Simulation summary

## the aqueous cleavage of the Si-N bond of Si(CH3)(NH2)2-NHSiH3 (a cluster model of SiCN) by HO2⁻ (keeping its O-O bond), 3 further explicit waters, etchant at 1 mol/L, associative path
ωB97M-V/C-PCM//B3LYP-D4 results
remark: this method missed its lab check; ωB97M-V's Si-N barriers are far below those from measured etch rates
Gibbs free energy barrier at 25 °C (largest rise from the reactants or any preceding minimum): 72.3 kJ mol⁻¹
log₁₀(k_TST/s⁻¹) per bond (25 °C, [etchant] = 1 M): 0.1